Computed values

1. Na2AgPO4 (I-42m): DFT (PBEsol) θ_D from the mean sound velocity 332.7 K